According to RPBE on rescaled r2SCAN geometries, cleavage through a sheet of Cu on Ru sites in the (0001) plane of Ru (P63/mmc) (15.79 Cu per nm² or 1 per primitive cell of the plane, neutral cell, cut between atomic planes 2.13 Å apart) (remark: not checked against measurements) has a change in the work of rigid separation from the pure host value, per copper atom of -0.79 eV, a σ_max of the rigid traction–separation curve (estimated at the r²SCAN peak position) of 21.6 GPa and a relative change in peak traction compared with the pure crystal, estimated at the r2SCAN peak opening of -36.8 %.
At the PBE0-D3(BJ)/SMD//B3LYP-D4 level, OH⁻-mediated Si–Ge bond scission in the SiGe model cluster Si(SiH3)2(OH)-GeH3 in water (3 further explicit waters, etchant at 1 mol/L, associative path) (remark: this method missed its lab check; no saddle was found, so a constrained structure stands in for it) shows a Gibbs energy at 25 °C of the second transition state, where the silicon–germanium bond breaks, referenced to infinitely separated reactants of 8.9 kJ mol⁻¹.
According to r2SCAN meta-GGA, diffusion of the Cu self-interstitial along the coincidence interface of Al-terminated θ-CuAl2(001) with N-terminated WC-type TaN(0001) (matched at 3:15 surface cells, rotated by 15°, TaN strained by 0.1% and -3.7%) (remark: this method missed its lab check; an idealized interface) has an energy of the defect at the boundary minus that of the same defect in bulk CuAl2 of -1.28 eV.
According to r2SCAN with HSE06 band edges + a polaron self-interaction correction, Sr_Sc in C-type scandium oxide (on the 8a site with 6 O neighbours at a mean 2.12 Å) (remark: a lower state may be missing; a charge may not be stable; this method missed its lab check on levels) has a zero-phonon line (ZPL) for electron capture at q = 0 of 4.71 eV, a reorganization energy for electron capture by the q = 0 defect of 1.19 eV, a mean energy of the phonons coupled to electron capture by a center of charge 0 of 62 meV, a lower limit on the Huang–Rhys factor for electron capture by a center of charge 0 of 19.3, a classical electron capture barrier ΔEb (initial charge 0) of 2.61 eV and a luminescence band width at 300 K for capture of an electron by the defect with charge 0 of 0.70 eV.